DFT results

H-passivated Si0.5Ge0.5(100)-2×1 surface with one H atom per dimer atom, band of the C-H stretch of CH2 bonded to C and N (the higher in wavenumber of 2 such; 2 modes per cell) at the reacting site after the step Si-H* + Hf(NEtMe)4 → Si-Hf(NEtMe)3* + HNEtMe, cell area 1.2 nm² / DFT-PBEsol (remark: not checked against measurements; one random arrangement of the alloy; the product may have lower forms; rough, from few k-points) / total in-plane IR intensity per cell (both components added): 20 km/mol